First-principles data

Formula, Space group, Case, Functional, Remark, m_e* [m_e]
B2AsSb, R3m, +1.5% axial strain in the [0001] direction, DFT (PBEsol), -, 0.30
CaCdC2O6, R-3, on the lattice of CaMgC2O6, DFT (PBEsol), -, 1.11
CsAu, Pm-3m, "+2.4% biaxial strain in (110), no Poisson relaxation", WC, doubtful, 0.22
NaLi2F3, Immm, -, DFT (PBEsol), -, 0.71